Computed values

Cu₂MgSn₃S₈ (R3̄m) | r²SCAN+rVV10 | magnetization M 0.00 μ_B/atom
RaBiO₃ (Pm3̄m), (110) surface | r²SCAN+rVV10 | work function Φ 4.74 eV
Sr₂ThAs₂Se (P3̄m1) | DFT-r2SCAN | shear modulus 38 GPa | tensile modulus 93 GPa
MgZn3Te4 (I-42m) | r²SCAN+rVV10 | volume 29.4 Å^3/atom
CuAsO₃ (R3̄) | DFT-HSE06 | calculated band gap E_g 0.83 eV
CuHgTeI (Pmma) | HSE06+D3 | calculated band gap E_g 2.00 eV
HfTi12 (P63/m), slab: large | DFT-r2SCAN | energy of chlorine adsorption with the regularized-restored SCAN (r²SCAN) functional -3.05 eV | r²SCAN adsorption energy of OH -2.99 eV | atomic chlorine adsorption energy minus OH adsorption energy from the r²SCAN meta-GGA -0.06 eV
Ba₂O(O₂) (P4/nmm) | DFT-r2SCAN | calculated band gap E_g 1.89 eV